gaseous Ir(thd)(CO)2, name: dicarbonyl(2,2,6,6-tetramethyl-3,5-heptanedionato)iridium by G0W0@ωB97X-D3(BJ)//ωB97X-D3(BJ) (remark: not checked against measurements) -> binding energy of occupied level 37 counted down from the HOMO, degenerate levels counted once 34.4 eV
gaseous CoH(iPr-amd), name: (N,N'-diisopropylacetamidinato)hydridocobalt by G0W0@ωB97X-D3(BJ)//ωB97X-D3(BJ) (remark: not checked against measurements) -> binding energy of occupied level 37 counted down from the HOMO, degenerate levels counted once 17.5 eV, binding energy of occupied level 38 counted down from the HOMO, degenerate levels counted once 18.9 eV, binding energy of occupied level 39 counted down from the HOMO, degenerate levels counted once 20.2 eV, binding energy of occupied level 40 counted down from the HOMO, degenerate levels counted once 22.4 eV, binding energy of occupied level 41 counted down from the HOMO, degenerate levels counted once 23.6 eV, binding energy of occupied level 42 counted down from the HOMO, degenerate levels counted once 23.6 eV